First-principles data

According to HISS, RuNi [Pm-3m, #221] (in the unit cell of NiMn) (remark: doubtful; without LO-TO splitting) has a highest phonon wavenumber at q = 0 (without LO–TO splitting) of 278 cm^-1.
At the optPBE-vdW level, CoYGe [P4/nmm, #129] shows a volume per atom of 18.3 Å³ per atom.
According to r²SCAN, CoSi (cobalt monosilicide) [Immm, #71] (+1.12% shear, axes [010] and [001]) has a ⟨d_NN⟩ of 2.295 Å, a distance from silicon to the closest atom in its first coordination shell of 2.295 Å and a largest Si–ligand distance in the first coordination shell of 2.467 Å.
At the HSE level, ilmenite-type calcium stannate (-2% uniaxial strain parallel to [11-20]) shows a computed E_g (direct) of 5.160 eV, a strain-induced change in total energy of 2.915 meV atom⁻¹ and a uniaxial tensile stress (negative in compression) of -3.417 GPa.
As measured, unstrained As2Se1.5Te1.5 (alloy, amorphous) has an optical gap of 0.94 eV (optical absorption edge). According to GW (G₀W₀@r2SCAN), ordered As2Se1.5Te1.5 [Cm, #8] (-3% isotropic strain within the (100) plane) has a computed VBM–CBM gap of 0.64 eV.
According to r²SCAN, Rh2AgGe [P4/mmm] (remark: without LO-TO splitting) has a highest phonon wavenumber at q = 0 (without LO–TO splitting) of 266 cm^-1.
At the HSE level, ZnMg2N2 [I4/mmm, #139] (pressurized to 4 GPa) shows a computed E_g (direct) of 1.331 eV.
According to HISS, ordered Nb0.75Ta0.25Mo [P4/mmm, #123] (remark: without LO-TO splitting) has a highest phonon wavenumber at q = 0 (without LO–TO splitting) of 273 cm^-1.
According to r²SCAN, Ac4N2Se3 [C2/m, #12] has a formation energy of -2.03 eV atom⁻¹.
According to HSE, Zr4GaSnC2 [P-6m2] has a bulk modulus K of 140 GPa.
At the TM level, Pt2HfSc2 [P-3m1, #164] shows a volume per atom of 20.2 Å³ per atom.
At the MACE-MPA-0 (machine-learned potential) level, Ag2AuNi [R3m, #160] shows a Hill-averaged shear modulus G_H of 31.52 GPa, an E_VRH of 85.91 GPa, a single-crystal elastic constant C11 of 162.1 GPa, a single-crystal elastic constant C12 of 88.32 GPa, a single-crystal elastic constant C13 of 69.75 GPa and a single-crystal elastic constant C33 of 161.8 GPa.